First-principles data

According to VASP (PBEsol, Makov-Payne), Sr–vacancy complex in HfO2 with the vacancy on an adjacent fourfold site at Δμ(O) = −2 eV (remark: Fermi level 2 eV below the conduction edge) has a formation energy of 3.45 eV.